{"compound": "alpha-Al2O3", "space_group": "R-3c", "system": "P on Al's site, charge -4, atom: Al with 3 O at 1.79 to 1.80 Å and 1 P at 2.23 Å, 2.2 Å from the defect", "method": "r2SCAN ΔSCF", "remark": "such values missed their lab check, which had only other elements", "ΔBE(Al 2p) vs. defect-free bulk [eV]": -2.43, "initial-state contribution to the Al 2p core-level shift relative to the perfect crystal [eV]": -2.06, "final-state contribution to the Al 2p core-level shift relative to the perfect crystal [eV]": -0.37}
{"compound": "w-aluminium nitride", "system": "osmium atom occupying an aluminum lattice site (Os_Al), charge +1, atom: Al with 4 N at 1.88 to 1.99 Å, 4.7 Å from the defect", "method": "r2SCAN ΔSCF", "remark": "such values missed their lab check, which had only other elements", "ΔBE(Al 2p) vs. defect-free bulk [eV]": 0.66, "initial-state contribution to the Al 2p core-level shift relative to the perfect crystal [eV]": 0.72, "final-state contribution to the Al 2p core-level shift relative to the perfect crystal [eV]": -0.06}
{"compound": "a-Al2O3 on a-SiO2", "system": "Al atom (bonded to 4 O at 1.73 to 1.78 Å; 4.8 Å from the defect's centre; 0.9 Å into the amorphous Al2O3 from the interface) at interstitial H (charge -1; 0.5 Å into the amorphous Al2O3 from the interface) in a stack", "method": "r2SCAN ΔSCF on HSE06 geometries", "remark": "atoms' shifts narrowly missed their lab check; one small model of the interface; includes a wider rearrangement of the stack; the frozen core made Al's shifts 12% off in test molecules; not converged with the cell's size", "ΔEB(Al 2p) referenced to the average line position inside the a-Al2O3 layer without the defect [eV]": -0.74}